compound	space group	system	method	strain normal to the (110) plane [%]
tetragonal Cd₂STe	#115	biaxially strained by +0.5% in the (110) plane	PBE	-0.666